DFT results

YPdPtAl (P-6m2) | r²SCAN | real part ε_1 of the complex permittivity for 633 nm light: -7.0 | ε″(633 nm): 8.6
Ba2Pd (I41/amd, tetragonal) | r²SCAN | cell volume per atom: 46.1 A^3/atom
Cr2NiRh6 (Fmmm, orthorhombic) | r²SCAN | density of states at the Fermi energy: 0.91 per eV per atom
Co7Pt3 (C2/m) | r²SCAN | heat of formation: -0.08 eV per atom